First-principles data

According to HSEsol, Ti2Ru3Sb2 (space group R3m) has a calculated minimum vertical band gap of 1.410 eV.
At the HISS level, a (11-20) thin film of KCuCl2 (roughly 10 angstroms thick, using the ordered phase's crystallographic axes) shows a calculated bandgap of 5.46 eV.
At the optB88-vdW level, a neutral Cu-on-Sc antisite (Cu_Sc) in ScCu4Al (space group F-43m, no. 216) (24 atoms/cell) shows a DOS near EF (about ±0.4 eV) of 0.385 states/eV per atom.
At the r2SCAN meta-GGA level, As substituting for Ga (As_Ga) in D019 Fe3Ga (1 out of 6) shows a DOS near EF (about ±0.4 eV) of 0.589 states/eV per atom, a spin polarization near the Fermi level of -40.32 %, a total magnetic moment per cell of 45.4 Bohr magnetons and a maximum spin magnetic moment on a single atom of 2.673 Bohr magnetons.
At the r2SCAN meta-GGA level, the (10-10) face of Ni5Al (space group P-62m, no. 189) (thickness t = 14.9 Å) shows a magnetic moment of 0.37 μ_B/atom.
According to r2SCAN meta-GGA, P substituting for O (site 2 of 3) in Ba6O5F (space group C2/m) (1 in 15) has a unit-cell edge length a of 6.898 Å, a length of lattice vector b of 11.90 Å, a length of lattice vector c of 6.866 Å, an average nearest-neighbor distance at the 6-coordinate dopant site of 2.978 Å and a volume change per atom of 4.245 %.
According to r2SCAN meta-GGA, Cs2LiSb (space group Cmcm, no. 63) has a mean atomic volume of 44.0 A^3/atom.
At the DFT (PBEsol) level, the (11-20) face of MnRhAs (space group P6_3mc, no. 186) (thickness t = 4.0 Å) shows a surface formation energy of 1.46 J m-2.
According to HSE06 hybrid DFT, a (100) thin film of platinum monoboride (around 8 angstroms thick, outermost platinum swapped out for cobalt) (remark: doubtful) has a WF of 4.79 eV.
At the HSE06 hybrid DFT level, Hg substituting for Na (Hg_Na) in sodium hexafluorostannate (space group P-31m, no. 162) (1 out of 6) (remark: doubtful: it includes the strain energy of another functional's geometry) shows a substitution energy E_sub of 5.04 eV.
According to HISS+SOC, the (10-10) face of RbLi2SbBr6 (space group R-3, no. 148) (thickness t = 7.9 Å) has an EA of 4.33 eV.
According to BEEF-vdW, Au substituting for Co (Au_Co) in La5CoSn (space group P4/mmm, no. 123) (1 out of 4) (remark: doubtful: it includes the strain energy of another functional's geometry) has a substitution energy E_sub of -1.08 eV.